DFT results

amorphous SiO2 with 4.1 OH per 100 Å² of surface, reaction O-[C3H9Si]* + GaCl3 → O-GaCl2* + [C3H9Si]Cl at a full inhibitor layer of (dimethylamino)trimethylsilane (bound by SiMe3(NMe2) + H* → SiC3H9* + C2H7N; 2.8 per nm²), less one molecule per cell,, 1.45 nm² surface unit cell, gas-phase pressure of 10 Pa | transition-state theory on r2SCAN+rVV10 (remark: not checked against measurements; one patch of a glass that a learned potential made; the slab has a lower form; with estimated vibrations) | log10 of the net rate per site in s⁻¹, ignoring competing reactions (150 °C): -6.7 | log10 of the net rate per site in s⁻¹, ignoring competing reactions (250 °C): -5.4 | log10 of the net rate per site in s⁻¹, ignoring competing reactions (350 °C): -4.7
aminated monoclinic HfO2(001) with 3.8 × 10¹⁴ cm⁻² bridging NH2 and 3.8 × 10¹⁴ cm⁻² bridging OH, HfCl4 adsorbed on a full inhibitor layer of aniline (bound by aniline + NH2* → C6H6N* + NH3; 3.8 per nm²), less one molecule per cell,, lateral cell area: 1.06 nm² | rev-vdW-DF2//r2SCAN+rVV10 (remark: not checked against measurements; the slab has a lower form) | molecular adsorption energy (negative if bound): -1.48 eV
clean (100)-oriented TiN surface, MoO2Cl2 adsorbed on a full inhibitor layer of isopropanol (bound by iPrOH → C3H7O* + ½ H2; 5.0 per nm²), lateral cell area: 1.78 nm² | transition-state theory on optB88-vdW//r2SCAN+rVV10 (remark: not checked against measurements; its electronic state is in doubt; the adsorbed precursor is ionized, so this holds only at about one per cell; with estimated vibrations) | Arrhenius activation energy of molecular desorption (400 °C): 0.86 eV | log10 of the rate constant of molecular desorption in s⁻¹ (250 °C): 8.1 | log10 of the rate constant of molecular desorption in s⁻¹ (400 °C): 10.0 | log10 of the rate constant of molecular desorption in s⁻¹ (550 °C): 11.1
bare Ru(0001), reaction [C2H3O2]* + HfCp2Me2 → Me* + [C2H3O2]Hf(C5H5)2Me* (HfCp2Me2 = bis(cyclopentadienyl)dimethylhafnium) at a full inhibitor layer of acetic acid (bound by AcOH → C2H3O2* + ½ H2; 7.6 per nm²), less one molecule per cell,, 1.57 nm² cell | r2SCAN+rVV10 (remark: not checked against measurements; an unconfirmed saddle) | transition-state energy (relative to the separated reactants): 1.52 eV | activation barrier (from the adsorbed state): 2.02 eV
clean W(110), reaction Mo(C6H6)2 → C12H11Mo* + H* (by C-H scission) at a full inhibitor layer of butanethiol (bound by BuSH → C4H9S* + ½ H2; 6.1 per nm²), less one molecule per cell,, lateral cell area: 1.48 nm² | r2SCAN+rVV10 (remark: the inhibitors move aside, over an unknown barrier; the reference layer relaxed to a lower form) | Bader charge of the reacting C atom at the transition state: -0.49 e | Bader charge of the reacting H atom at the transition state: -0.15 e
clean Cu(111), bis(ethylcyclopentadienyl)ruthenium adsorbed on a full inhibitor layer of isopropanol (bound by iPrOH → C3H7O* + ½ H2; 3.4 per nm²), lateral cell area: 1.48 nm² | r2SCAN+rVV10 (remark: not checked against measurements) | molecular adsorption energy (negative if bound): -0.62 eV